r2SCAN run on TiAl (P4/mmm, tetragonal), decohesion between adjacent (100) planes, tetragonal L1_0, initial layer spacing d = 1.99 Å across the cleavage plane, two mixed Ti/Al-terminated surfaces (remark: r2SCAN probably overstates the clean faces' magnetism) finished: unrelaxed separation energy at an opening displacement of 1.05 Å = 1.846 J/m^2, unrelaxed separation energy at an opening displacement of 1.4 Å = 2.418 J/m^2, unrelaxed separation energy at an opening displacement of 1.9 Å = 2.902 J/m^2, unrelaxed separation energy at an opening displacement of 2.6 Å = 3.216 J/m^2, unrelaxed separation energy at an opening displacement of 3.6 Å = 3.383 J/m^2, unrelaxed cleavage energy at full separation = 3.445 J/m^2
r2SCAN + one-dimensional multiphonon theory with HSE06 coupling run on alpha-Al2O3, interstitial Ni atom (Ni_i), spin-polarized, total moment 1 μB at charge state +1 and 0 μB at charge state 0 (remark: one vibration describes it poorly; near or past the s-wave limit, so it only shows fast capture; such values missed their lab check badly, and real capture can be far faster) finished: σn (direct multiphonon, 300 K, q = +1) = 5.1e-12 cm²
ωB97M-V/C-PCM//B3LYP-D4 run on OH⁻-induced splitting of the Si–N bond of the water-solvated silicon nitride cluster Si(OH)3-NHSiH3, 1 M etchant, 4 more waters treated explicitly, associative channel (remark: this method missed its lab check; in ωB97M-V/SMD it lies below a neighboring minimum, so is no barrier from that side) finished: ΔG(TS3, Si–N cleavage + H transfer) vs. separated reactants at 25 °C = 29.4 kJ mol⁻¹
HISS run on wurtzite AlN (P63mc), vanadium (V, which isn't a vacancy) on Al's site, net spin 0 μB at charge +2 and 1 μB at charge +1 (remark: such values missed their lab check) finished: vertical transition energy for radiative electron capture, initial charge state +2 = 4.36 eV, vertical optical ionization energy, electron to the conduction band, initial charge state +1 = 6.12 eV, Eem for hole capture at q = +1 (vertical, if radiative) = 0.49 eV, vertical absorption energy for exciting a valence band electron to the defect at charge +2 = 2.26 eV
HSE06 run on oxygen vacancy near the a-La2O3/a-SiO2 interface, a-SiO2 side, 6.0 Å from interface 1, site with 2 Si nearest neighbors (remark: one site in one model; this method missed its lab check; includes rebonding) finished: ΔQ = (Σ mi ΔR_i²)^½ between charge states +2 and 0 = 13.9 amu^½ Å
r2SCAN+rVV10 run on short-circuited NbN(111)/Pca2_1-HfO2(001)/NbN(111) heterostructure with each electrode terminated by its N plane, 8 cation layers, rock-salt NbN strained to match the film, abrupt interfaces, single domain, polarization referenced to cubic fluorite (remark: the same calculation in HSE06 missed its lab check; an electrode reconstructed) finished: p-type SBH (polarization into the interface) = 0.70 eV
r2SCAN+rVV10 run on polar orthorhombic (Pca21) ZrO2 with Sc on 12.5% of the cation sites and compensating vacancies on 3.12% of the O sites, (001) film at -2% biaxial strain, one quasi-random Zr28Sc4O62 cell (remark: not checked against measurements; the polar phase is strongly distorted; linear only in small fields) finished: mean static dielectric constant at fixed strain = 35.9, static dielectric constant perpendicular to the film plane at constant strain = 60.3, static dielectric constant along the long a axis at fixed strain = 21.3, clamped static relative permittivity along b = 26.3, εc at fixed strain (static, polar axis) = 60.3
LAK on r2SCAN geometries run on amorphous In-Ga-Zn oxide (In:Ga:Zn = 1:3:2), 24 Zn atoms, defect-free, quenched sample 6 (remark: such values missed their lab check; a learned potential made the glass) finished: absolute zinc-67 quadrupolar coupling C_Q averaged over all zinc atoms = 22.6 MHz, average absolute ⁶⁷Zn NQCC (C_Q) across the 15 sites bonded to 4 O atoms = 24.1 MHz, average absolute ⁶⁷Zn NQCC (C_Q) across the 9 sites bonded to 5 O atoms = 20.1 MHz
r2SCAN run on carbon substituted for silicon at the (113) twin boundary in C54-structured TiSi2, 1 solute atom per 0.72 nm², axes chosen with a < b < c (remark: not checked against measurements; may depend strongly on the coverage; the fracture surfaces are metastable) finished: free-surface segregation energy from its most stable form, off the lattice sites beside an empty Si site, in bulk TiSi2 (negative if bound) (solute left where the cleavage finds it) = -1.88 eV
r2SCAN+rVV10 run on clean InN(0001)-2×2 with In adatoms, reaction SiH2Cl2(g) → SiH2Cl* + Cl* (dissociative adsorption; SiH2Cl goes to the In adatom and Cl to the In rest atom) at an adatom and the nearest rest atom (bare In and bare In), 1.30 nm² cell (remark: this method missed its lab check on barriers; a lower path may exist; its electronic state is in doubt; the path was followed in a higher electronic state) finished: reverse barrier height Eb,rev = 1.80 eV
PBEsol on HSE06 geometries run on MgO, F replacing O next to F replacing O (F_O–F_O), charge +1, spin 1/2, about D2h symmetry, nucleus: Mg with 5 O at 2.04 to 2.10 Å and 1 F at 2.19 Å, 3.09 Å from the atom with the most spin, mean of 4 alike (remark: this charge is never the stable one; the isotropic part lacks core polarization) finished: isotropic hyperfine constant a(²⁵Mg) = -11.2 MHz, axial component b of the ²⁵Mg hyperfine tensor (A∥ = A_iso + 2b) = -0.24 MHz
r2SCAN+rVV10 run on Ta3N5 in non-crystalline form, reaction Ta-N + NH3 → Ta-NH2 + H-N of one molecule with one Ta-N bond, at the saddle point for one 1.97 Å bond chosen for a low-lying saddle, Ta under attack bound to 5 N, departing N bound to 3 Ta at 100° and 135° from the bond (remark: a learned potential made the glass; other bonds change too; the attacked bond doesn't fully break) finished: atoms-in-molecules (AIM) charge on the Ta undergoing attack = 2.59 e, Bader charge on the leaving N atom = -1.56 e, Bader effective charge of the N atom originating from the molecule = -1.34 e, net atomic charge of the transferred H from Bader analysis = 0.49 e
binary-encounter-Bethe (BEB) theory on G0W0 levels//ωB97X-D3(BJ) run on gaseous Pt(MeCp)Me, name: methyl(methylcyclopentadienyl)platinum (remark: not checked against measurements; a ground state's spin is unsure) finished: total cross section for ionization by electron impact at 8 eV = 0.122 Å², total cross section for ionization by electron impact at 10 eV = 1.24 Å², total cross section for ionization by electron impact at 12 eV = 2.98 Å², total cross section for ionization by electron impact at 15 eV = 6.19 Å², total cross section for ionization by electron impact at 20 eV = 12.0 Å², total cross section for ionization by electron impact at 30 eV = 20.0 Å²
DD-PBE0 run on a-InGaZnO (In:Ga:Zn = 1:3:6) with one O atom replaced by F, O site with Ga–O = 1.93 Å and Zn–O = 1.96, 1.99, 2.05 Å before defect formation (remark: a learned potential made the glass; not checked against measurements; one site in one model; includes a lasting rearrangement of the glass) finished: Fermi level, counted upwards from the conduction band minimum, at which the ion takes two electrons and parts into a neutral O vacancy and a distant ion (charge +1) = 0.21 eV
r2SCAN+rVV10 run on Sr:Hf0.5Zr0.5O2 in the antipolar Pbca phase, 3.12 cation% Sr, with compensating V_O on 1.56% of O sites, in-plane cell vectors of the polar phase's (111) plane scaled by +2% biaxial strain, own orientation of lowest energy, one special quasi-random Zr16Hf15SrO63 cell (remark: not checked against measurements) finished: energy above the polar Pca2_1 film = -5.8 meV per formula unit
rev-vdW-DF2 run on AlI dissociation step on Al-terminated Ni2Al3(10-11) (AlI(a) → Al(a) + I(a)) (remark: this method missed its lab check) finished: energy barrier for the surface reaction from the adsorbed initial state = 0.16 eV, saddle-point energy with respect to the gaseous reactant = -2.17 eV
HSE06 run on Al0.25Ga0.75N/GaN(0001) with the Al0.25Ga0.75N coherently strained to the substrate, N atom (bonded to 4 Ga at 1.98 to 2.13 Å and 1 Al at 2.21 Å; 4.9 Å from the defect's centre; 1.2 Å into the Al0.25Ga0.75N from the interface at the Ga face (0001) of GaN) at an N vacancy (charge +3; 6.1 Å into the Al0.25Ga0.75N from the interface at the Ga face (0001) of GaN) in a stack (remark: one small model of the interface; the alloy is an ordered stand-in) finished: ground-state IAO charge of N = -0.88 e
HSE06-D3(BJ)//r2SCAN+rVV10 with a ωB97M-V cluster correction run on OH-functionalized Si(100)-(2×1) with one OH/H pair on each dimer, identically oriented throughout the row, reaction O-H* + O-SiH(NMe2)2* → (O)2SiH(NMe2)* + HNMe2 (later ligand exchange; following O-H* + SiH(NMe2)3 → O-SiH(NMe2)2* + HNMe2; the grafted Si is bonded to one O of the surface), cell area 1.18 nm² (remark: r2SCAN+rVV10 missed its lab check on barriers; may be largely strain) finished: reaction barrier = 0.93 eV, backward activation energy from the adsorbed product complex = 0.96 eV
PBE0-D3(BJ)/SMD//B3LYP-D4 run on the aqueous cleavage of the Si-H bond of Si-H at a corner of a ten-atom cage cut from silicon and capped with H, as on a (111) face (a cluster model of silicon) by NH2O⁻, 3 further explicit waters, etchant at 1 mol/L, associative path (remark: this method missed its lab check) finished: Gibbs free energy of the reactant complex relative to the separated reactants at 25 °C = 24.5 kJ mol⁻¹, ΔG of TS1 for Si-O bond formation at 25 °C with respect to the separate reactants = 37.3 kJ mol⁻¹, relative Gibbs energy of intermediate 1 (adduct, 25 °C, separated reactants = 0) = 10.0 kJ mol⁻¹, Gibbs energy of the Si–H cleavage transition state (TS2) at 25 °C measured from the reactants at infinite separation = 101.5 kJ mol⁻¹, G(INT2) − G(separated reactants) at 25 °C (bond broken, new group on the center) = 78.8 kJ mol⁻¹, free energy of the H-transfer transition state TS3 relative to the isolated reactants at 25 °C = 85.2 kJ mol⁻¹
HISS run on H interstitial in low-density amorphous InGaZnO4 (5.53 g/cm³), 168-atom cell, configuration 4 (remark: a learned potential made the glass; the activation energy is too high, to judge by measurements; corrected for the glass's own relaxation) finished: percolation threshold energy for long-range hopping above the most stable site, charge state +1 = 1.65 eV
ωB97M-V//ωB97X-D3(BJ) run on homogeneous gas reaction in which SiH2I2 and SiCl(CH3)3 swap ligands to yield SiH2ClI and SiI(CH3)3 finished: Eckart tunneling correction factor for the highest transition state at 100 °C = 1, Eckart tunneling correction factor for the highest transition state at 200 °C = 1, Eckart tunneling correction factor for the highest transition state at 300 °C = 1, Eckart tunneling correction factor for the highest transition state at 400 °C = 1
PBEsol ΔSCF on HSE06 geometries run on SiO2 on the polar planes of SiC (4H polytype), Si atom (bonded to 4 C at 1.86 to 1.89 Å; 2.5 Å from the defect's centre; 1.4 Å into the 4H-SiC from the interface at the C face (000-1) of 4H-SiC) at a C dangling bond (backed by three Si) with added NH2 (charge 0; 0.6 Å into the amorphous SiO2 from the interface at the C face (000-1) of 4H-SiC) in a stack (remark: atoms' shifts narrowly missed their lab check; one small model of the interface; the frozen core made Si's shifts 12% too large in test molecules) finished: Si 2p binding energy minus its average over interior sites of the 4H-SiC without the defect = -0.19 eV, Si 2p core-level shift in the initial-state approximation, relative to the average for atoms inside the 4H-SiC in the absence of the defect = -0.29 eV, Si 2p CLS, final-state part (ref. mean line inside defect-free 4H-SiC) = 0.10 eV
r2SCAN on HSE06 geometries run on C (Fd-3m, cubic), vanadium on a lattice site, charge -1, spin 1, about Td symmetry, nucleus: C with 4 C at 1.53 to 1.55 Å, 4.38 Å from the atom with the most spin, mean of 12 alike finished: spin density integrated over the atom's Voronoi cell = 0.001 electrons
HSE06//r2SCAN+rVV10 run on α-quartz SiO2(0001) with 9.7 F per nm², after replacing 2.1 O per nm² by 2 F each, reaction O(surface) + F2(g) → 2 F(surface) + 1/2 O2(g), 1.44 nm² supercell (remark: not checked against measurements) finished: mean ΔE_rxn from zero up to this coverage = -3.87 eV